Calculated properties

hexagonal Zr3Ru3Ge2Si [#189], Mössbauer hyperfine parameters of 99Ru | DFT (r2SCAN) | isomer shift against Ru metal (Ru) -0.30 mm/s | quadrupole coupling (Ru) 0.16 mm/s | field gradient Vzz (Ru) 2.01 ×10²¹ V/m² | field gradient's asymmetry (Ru) 0.51
ScRuRhAl [F-43m], 99Ru Mössbauer spectrum | DFT (r2SCAN) | isomer shift against Ru metal (Ru) -0.40 mm/s | quadrupole coupling (Ru) 0.00 mm/s